Within HSE06, a (101̄1)-oriented surface of Pd₂Te₃ (palladium telluride) (space group R3̄c) (8.6 Å film) is found to have a density of states N(E) averaged over approximately EF ± 0.2 eV of 0.396 states/eV per atom.

a (110)-oriented intermetallic TaPd₂Cu surface (space group P4/mmm) (10.0 Å film) was studied in r2SCAN+SOC, where its density of states N(E) averaged over approximately EF ± 0.2 eV equals 0.598 states/eV per atom.

Within r2SCAN, a film with its surfaces parallel to the (110) planes of intermetallic Hf₂Au₃ (about 7 Å thick, with Ag for the outermost Au) (remark: doubtful) is found to have a density of states N(E) averaged over approximately EF ± 0.2 eV of 0.868 states/eV per atom.

Within PBEsol, a film with its surfaces parallel to the (001) planes of intermetallic InSn₂ (about 7 Å thick, with Sb for the outermost Sn) (remark: doubtful) is found to have a density of states N(E) averaged over approximately EF ± 0.2 eV of 0.745 states/eV per atom.

Within optB88-vdW, a (100)-oriented surface of Nb₂IrSi₂ (niobium iridium silicide) (space group P4/mbm) (12.2 Å film) is found to have a density of states N(E) averaged over approximately EF ± 0.2 eV of 0.677 states/eV per atom.

a (110)-oriented ordered Sr₀.₅Ca₂.₅Mg₂ surface (space group P4/mmm) (11.1 Å film) was studied in PBEsol, where its density of states N(E) averaged over approximately EF ± 0.2 eV equals 1.109 states/eV per atom.

Within HSE06, a (101)-oriented intermetallic La₂Cu₂Ga surface (space group P4/mbm) (3.5 Å film) is found to have a density of states N(E) averaged over approximately EF ± 0.2 eV of 0.533 states/eV per atom.

Within SOGGA, a film with its surfaces parallel to the (101̄0) planes of intermetallic YAgSn (about 8 Å thick, with Cd for the outermost Ag) is found to have a density of states N(E) averaged over approximately EF ± 0.2 eV of 0.756 states/eV per atom.